We ran DFT-HSE06 on InPd3 (Pm-3m) (r2SCAN-optimized geometry) and found that its product of bulk resistivity and electron mean free path, ρ₀λ, for constant mean free path is 11.3 ×10⁻¹⁶ Ω m². When copper on the hafnium site in HfO4Zr (Pc) (polar orthorhombic phase, Hf and Zr in alternate (001) planes, charge +1, spin 2, about C1 symmetry, nucleus: Hf with 7 O at 2.09 to 2.21 Å, 3.82 Å from the atom with the most spin) is calculated with PBEsol on HSE06 geometries (remark: hardly checked against measurements for such a metal; this charge is never the stable one; a lower, rearranged state exists; not a gapped ground state in this method; the isotropic part lacks core polarization), the ¹⁷⁷Hf isotropic hyperfine parameter a_iso is -2.79 MHz and the ¹⁷⁷Hf anisotropic hyperfine parameter b (A∥ = a + 2b) is -0.12 MHz. When gaseous SiMe2(NH2) (name: amidodimethylsilicon) is calculated with binary-encounter-Bethe (BEB) theory on Hartree-Fock orbitals with an ωB97M-V threshold (remark: not checked against measurements), the total electron impact ionisation cross-section at 8 eV is 0.287 Å², the total electron impact ionisation cross-section at 10 eV is 0.696 Å², the total electron impact ionisation cross-section at 12 eV is 1.10 Å², the total electron impact ionisation cross-section at 15 eV is 2.15 Å², the total electron impact ionisation cross-section at 20 eV is 4.81 Å² and the total electron impact ionisation cross-section at 30 eV is 8.56 Å². We ran HISS + transition-state theory with a kT/h prefactor on an N dangling-bond defect (Ga2Al back-bonded) in the near-interface region of the Al2O3/Al0.25Ga0.75N(0001) stack (1.1 Å into the Al0.25Ga0.75N from interface 2, the N face, (000-1), of Al0.25Ga0.75N against Al2O3, total charge +1, reaction: among the atoms of N-H + H on an anion, a step that breaks N-H and O-H and forms N-H and O-H) (remark: one path at one site in one model; a more direct path may be much lower; more than one step, with one saddle converged; not checked against measurements) and found that its log10 of the ZPE-corrected forward rate constant in s⁻¹ at 125 °C is 3.3, its log10 of the ZPE-corrected forward rate constant in s⁻¹ at 400 °C is 7.5, its log10 of the reverse-reaction rate per second with zero-point vibrational energy correction, 125 °C is 3.3 and its log10 of the reverse-reaction rate per second with zero-point vibrational energy correction, 400 °C is 7.5. We ran RPBE on F_i at the Al3Sc(111)/TiN(111) CSL interface (N-terminated TiN) (areal solute density 1/0.87 nm⁻², commensurate 1:4 surface cells, θ = 0°, ε(TiN) = -3.4%, -3.4%) (remark: the same calculation in r2SCAN missed its lab check; an idealized interface, with no sites tried inside the TiN; the fracture surfaces are metastable; the conductor would break within itself first) and found that its Rice-Wang change in cleavage work per impurity atom (negative when embrittling), impurity left on the TiN side of the cleaved interface is -1.23 eV. We ran DFT-PBEsol on w-Al0.67Sc0.33N:La with La at 16.7% of cation sites (single-domain (0001) epitaxial film, -1% biaxial strain, alloy modeled by one Al24Sc16La8N48 SQS) (remark: not checked against measurements) and found that its C11 is 197 GPa, its C12 is 126 GPa, its C13 is 115 GPa, its C33 is 190 GPa and its C44 is 62 GPa. We ran ωB97M-V/SMD//B3LYP-D4 with 12 explicit outer waters and a learned potential's vibrations on the aqueous conversion of [TeO2(OH)2]²⁻ (seesaw, singlet) to [TeO3]²⁻ (trigonal pyramidal, singlet) (balanced by liquid water) (remark: not checked against measurements; unsure by about 10 kJ/mol) and found that its ΔG° at 25 °C is 1.0 kJ mol⁻¹. When the reaction of HBr with GaCl2(H2O)–AsH2 (model compound for GaAs) that cleaves the Ga–As linkage in aqueous solution (3 extra explicit H2O, [preassociated etchant] = 1 M, via initial coordination of the entering group to the metal) is calculated with PBE0-D3(BJ)/SMD//B3LYP-D4 (remark: this method missed its lab check; the change with temperature is unreliable; the metal has fewer neighbors than in many solids, so may react far more easily than its film; the metal may hold too few waters; ωB97M-V's barriers on metals are below measured ones), the log10(k_Eyring/s⁻¹) per bond at 80 °C with 1 mol/L pre-associated etchant is 6.5. When an isolated system of one neutral potassium atom and one neutral palladium atom (lowest electronic state found, positive when Pd carries the partial positive charge) is calculated with scalar-relativistic r²SCAN, the dipole moment with the atoms 0.6 Å apart is -2.30 D, the dipole moment with the atoms 0.7 Å apart is -1.31 D, the dipole moment with the atoms 0.8 Å apart is -0.51 D, the dipole moment with the atoms 0.9 Å apart is -0.51 D, the dipole moment with the atoms 1 Å apart is -0.88 D and the dipole moment with the atoms 1.1 Å apart is -1.54 D. When the gas-phase silylation reaction Zn(C2H5)2 + SiH2Cl2 → Zn(SiHCl2)(C2H5) + C2H6 is calculated with ωB97X-D3(BJ), the internuclear separation of the reacting Zn–C bond in the first reactant is 1.96 angstrom, the Mayer bond order (MBO) of the reactive Zn–C bond in the first reactant is 0.97, the atomic charge of Zn in the first reactant from Hirshfeld population analysis is 0.48 e, the length of the reacting H–Si bond in the second reactant is 1.47 angstrom and the MBO of the reacting H–Si bond in reactant 2 is 0.94. When the reaction Mg* + B(CH3)3(g) → [1 B in Mg's place, with 1 CH3 adsorbed]* + Mg(CH3)2(g) at a top Mg atom (originally bonded to 5 O) on clean MgO(100) (in-plane supercell area: 1.41 nm2) is calculated with ωB97M-V//r²SCAN+rVV10 (remark: not checked against measurements), the ΔE_conv is 4.20 eV. We ran ωB97M-V/C-PCM//B3LYP-D4 on Si–N bond cleavage by aqueous H2F3⁻ in the silicon nitride cluster model Si(NHSiH3)3-NH2 (3 additional explicit H₂O, etchant at 1 mol L⁻¹, associative reaction path) (remark: this method missed its lab check) and found that its ΔG(separated reactants → reactant complex) at 25 °C is 16.5 kJ mol⁻¹, its G(TS1) − G(separated reactants) for Si–F formation at 25 °C is 35.8 kJ mol⁻¹, its ΔG(INT) vs. separated reactants (adduct, 25 °C) is -29.2 kJ mol⁻¹, its G(TS2) − G(separated reactants) for Si–N bond breaking with H transfer at 25 °C is -11.7 kJ mol⁻¹ and its Gibbs free energy of the product complex relative to the separated reactants at 25 °C is -65.9 kJ mol⁻¹.